DFT results

a Si vacancy near the interface of SiO2 on Si(001) (model 3), 3.3 Å into the Si from interface 2, at a site bonded to 4 Si / TASK (remark: one site in one model; a metastable level in HSE06; the defect moves or rebonds away from this site; a nearby site is lower; a lower state of another sort isn't counted; includes a wider rearrangement of the stack; the same calculation in HSE06 missed its lab check) / Fermi energy relative to the Si VBM at which charge states +1 and 0 are equally stable 0.86 eV
O vacancy near an interface of the HfO$_{2}$/SiO$_{2}$/Si(001) stack, within the amorphous HfO$_{2}$ layer, at a distance of 3.5 Å from its first boundary with SiO$_{2}$ (interface 2), site with 3 nearest-neighbor Hf / r2SCAN meta-GGA (remark: one site in one model; one charge is only metastable; the glass itself may hold the carrier; the defect moves or rebonds away from this site; a lower structure may be missing; the same calculation in HSE06 missed its lab check) / Fermi energy relative to the Si VBM at which charge states +2 and 0 are equally stable 1.41 eV